Simulation summary

r2SCAN meta-GGA predicts that V$_{2}$WMo$_{2}$ (0001) in R$\bar{3}$m (d$_{slab}$ = 13.3 Å) has a specific surface energy of 3.27 J m-2. DFT (PBEsol) gives KHS (11$\bar{2}$0) in R3m (d$_{slab}$ = 7.4 Å) a specific surface energy of 0.22 J m-2. DFT-LDA gives the (010) surface of YS2 in C2/m (8.5 Å film) (remark: doubtful: it includes the strain energy of another functional's geometry) a specific surface energy of 0.92 J m-2. PET-OMat-S (machine-learned potential) predicts that the (101) surface of Ca9In4 in I4/m (4.9 Å film) has a specific surface energy of 0.46 J m-2. r2SCAN meta-GGA predicts that the (10-10) surface of CaScBi2 in R-3m (12.2 Å film) has a specific surface energy of 0.78 J m-2. r²SCAN+D3(BJ) predicts that Y$_{2}$Sc$_{4}$Sn$_{3}$O$_{2}$ (101) in I4/mmm (d$_{slab}$ = 12.8 Å) has a specific surface energy of 1.40 J m-2. SevenNet-l3i5 (machine-learned potential) predicts that MnAu$_{2}$Ag (100) in I$\bar{4}$m2 (d$_{slab}$ = 6.0 Å) has a specific surface energy of 0.93 J m-2. DFT (PBEsol) gives hexagonal Laves phase YRu$_{2}$ (10$\bar{1}$0) (d$_{slab}$ = 13.5 Å) a specific surface energy of 2.09 J m-2. HSE06 hybrid DFT gives the (101) surface of Rb2ZrCl4Br2 in I4/m (17.9 Å film) a specific surface energy of 0.05 J m-2. r2SCAN meta-GGA gives the (11-20) surface of YPtP in P-6m2 (10.2 Å film) a specific surface energy of 1.51 J m-2. PET-OMAD-S (machine-learned potential) gives Ta$_{3}$Nb$_{2}$Au (101) in P4/mmm (d$_{slab}$ = 12.6 Å) a specific surface energy of 2.53 J m-2. HSE12 predicts that the (010) surface of CaPtSi in Pnma (6.5 Å film) (remark: doubtful: it includes the strain energy of another functional's geometry) has a specific surface energy of 1.07 J m-2. rigid-ion Morse (force field) predicts that the (101) surface of BaSr2Fe2O6 in I4/mmm (7.6 Å film) (remark: not the ground state) has a specific surface energy of 1.01 J m-2. HSEsol predicts that Ga$_{2}$S$_{3}$ (010) in Cm (d$_{slab}$ = 5.5 Å) (remark: doubtful: it includes the strain energy of another functional's geometry) has a specific surface energy of 0.51 J m-2. optB88-vdW gives the (001) surface of Sr2SnS3 in C2/c (4.0 Å film) (remark: doubtful: it includes the strain energy of another functional's geometry) a specific surface energy of 0.71 J m-2. rigid-ion Morse (force field) predicts that the (010) surface of GeSiO4 in Pc (7.1 Å film) (remark: doubtful) has a specific surface energy of 2.01 J m-2. MACE-MPA-0 (machine-learned potential) gives δ-TiH$_{2}$ (111) (d$_{slab}$ = 15.2 Å) a specific surface energy of 1.42 J m-2. PBEsol+SOC gives Cr$_{2}$Ta$_{2}$C$_{3}$ (001) in C2/m (d$_{slab}$ = 9.7 Å) a specific surface energy of 2.53 J m-2. DFT (PBEsol) predicts that Sc$_{2}$V$_{3}$O$_{8}$ (100) in C2/m (d$_{slab}$ = 5.0 Å) has a specific surface energy of 1.63 J m-2. HISS gives the (010) surface of ZrPt6Zn5 in Cmmm (18.0 Å film) (remark: doubtful: it includes the strain energy of another functional's geometry) a specific surface energy of 1.85 J m-2. r²SCAN+SOC predicts that Sn$_{3}$As$_{2}$S$_{6}$ (10$\bar{1}$1) in P$\bar{3}$ (d$_{slab}$ = 8.8 Å) (remark: doubtful: it includes the strain energy of another functional's geometry) has a specific surface energy of 0.06 J m-2. DFT (PBEsol) predicts that the (110) surface of SrLa5In4 in P4/mmm (8.3 Å film) has a specific surface energy of 0.77 J m-2. r2SCAN meta-GGA gives Y$_{3}$RhPd$_{2}$InSn$_{2}$ (010) in Amm2 (d$_{slab}$ = 13.3 Å) a specific surface energy of 1.33 J m-2. optPBE-vdW gives Sc$_{4}$GaN$_{5}$ (010) in Immm (d$_{slab}$ = 8.9 Å) (remark: doubtful: it includes the strain energy of another functional's geometry) a specific surface energy of 1.22 J m-2.